Calculated properties

monoclinic ZrSnPtSe₃Te₃ [Cm] / rev-vdW-DF2 (remark: doubtful: it includes the strain energy of another functional's geometry) / excess enthalpy over a mechanical mixture of P3m1 ZrPt₂Se₃Te₃ and P3m1 ZrSn₂Se₃Te₃: -6.761 meV/atom